{"compound": "CH2CH* → C2H2* + H* on Si-terminated ZrSi2(021) (c < a < b)", "method": "rev-vdW-DF2", "remark": "this method missed its lab check", "reaction barrier measured from the adsorbed reactant [eV]": 0.87}
{"compound": "Si(111), with one H on each top Si atom", "system": "band of the symmetric C-H stretch of CH3 bonded to Si (3 modes per cell) at the reacting site after the step Si-H* + SiMe3(NMe2) → Si-SiMe3* + HNMe2, 1.2 nm² cell", "method": "rev-vdW-DF2", "remark": "not checked against measurements; the product may have lower forms", "absolute IR intensity A per cell (E-field perpendicular to the surface) [km/mol]": 11}
{"compound": "MoF5 adsorbed on Si-terminated Mo3Si(110) precovered with 14.8 H per nm²", "system": "1.35 nm² cell", "method": "rev-vdW-DF2", "remark": "the layer rearranges into a higher form than its reference, and a lower one may exist; it may split as it lands", "Bader net charge Q_ads [e]": -2.16, "ΔΦ_ads [eV]": 0.37, "highest unscaled harmonic adsorbate frequency ω_max [1/cm]": 616}
{"compound": "Ti(CH3)Cl3/H-covered γ-TiAl(110) (Al-terminated, 8.8 H/nm²)", "system": "1.37 nm² cell", "method": "rev-vdW-DF2", "max. Ti-Cl bond length (adsorbate) [Å]": 2.50}
{"compound": "antipolar orthorhombic (Pbca) HfO2 co-doped with 6.25 cat.% Y and 6.25 cat.% Ta", "system": "clamped to the polar phase's (001) plane at +2% biaxial strain, in its own lowest orientation, one quasi-random Hf28Y2Ta2O64 cell", "method": "HSE06 on r²SCAN+rVV10 geometries", "remark": "not checked against measurements", "highest occupied state relative to that of the polar Pca2_1 film (anion alignment) [eV]": -0.05, "ΔE_CBM vs polar Pca21 film (anion alignment) [eV]": -0.16}
{"compound": "a single Cu adatom on Al(111) with Sn in a quarter of its top layer", "method": "RPBE", "remark": "not checked against measurements; the adatom is metastable, as it's lower once it enters or rearranges the surface; the added element's arrangement is assumed", "lowest-barrier direction's hop activation energy [eV]": 0.535, "activation energy for adatom exchange with a surface atom [eV]": 0.373}
{"compound": "clean nickel (111) surface", "system": "ordered monolayer of the amine C8H19N (R-NH2 → RNH2*, R = octyl), 4.81 molecules per nm², 1 per cell", "method": "BEEF-vdW on rev-vdW-DF2 geometries", "remark": "this kind of calculation missed its lab check; such changes were mostly too negative", "work function change upon coating [eV]": -3.06}
{"compound": "zinc-blende GaAs", "space_group": "F-43m, cubic", "system": "chromium hopping between interstitial positions, path: the lowest for long-range travel, charge +1", "method": "r2SCAN meta-GGA", "remark": "this method missed its lab check", "migration volume (positive if pressure raises the barrier) [Å^3]": 5.5, "dE_m/dε for in-plane biaxial strain, (001) plane (ε > 0 in tension) [meV/%]": -29, "min. dE_m/dε over orientations (uniaxial stress ∥ [110], tensile ε > 0) [meV/%]": -24, "(∂Em/∂ε)_max over orientations, uniaxial stress along [110], tension positive [meV/%]": -4}
{"compound": "bare Mo(110) surface", "system": "C atom (bonded to 2 H and 2 C; C-C 1.53 to 1.54 Å) of intact adsorbed BuPO3H2, coverage 0.65 per nm²", "method": "RPBE ΔSCF on r²SCAN+rVV10 geometries", "remark": "its lab check passed, but had no case like this", "binding energy of the C 1s photoemission line (zero at the Fermi level, calibrated using one measured line) [eV]": 285.89}
{"compound": "GaN(0001) with Cl at three quarters of a monolayer relative to the top Ga layer", "system": "ligand transfer Cl* + Al(CH3)3 → CH3* + AlCl(CH3)2, which hands CH3 to a top Ga atom (originally bonded to 3 N and 2 Cl), 1.05 nm² cell", "method": "r²SCAN+rVV10", "remark": "the polar slab has an unscreened field; the saddle may be that of another motion", "zero-point energy correction to the activation barrier, measured from the initial state of the path [eV]": 0.04, "ZPE correction to ETS (referenced to separated reactants) [eV]": 0.05}
{"compound": "amorphous indium gallium oxide with an atomic In:Ga ratio of 3:1", "system": "O atom (bonded to 2 In and 1 Ga; 3.35 Å from the defect) at an O vacancy (charge +2; the missing O was bonded to 2 In and 1 Ga; nearest metals In at 2.3 Å, Ga at 2.3 Å, In at 2.4 Å, Ga at 3.2 Å and In at 3.4 Å)", "method": "r2SCAN meta-GGA", "remark": "such values missed their lab check; a learned potential made the glass; includes a lasting rearrangement of the glass", "¹⁷O C_Q [MHz]": 5.24, "EFG tensor asymmetry": 0.14}
{"compound": "Ir_Si in C54-TiSi2(131) (Si/Ti termination, site depth 2.8 Å)", "system": "axes a < b < c, Ir relaxes off the site", "method": "rev-vdW-DF2", "remark": "this method missed its lab check on pure metals", "substitution energy of Ir for Si relative to bulk Ir and bulk Si [eV]": 0.41, "energy of the impurity at this site relative to the same kind of site 4.6 Å deep (negative means more stable here) [eV]": -0.59}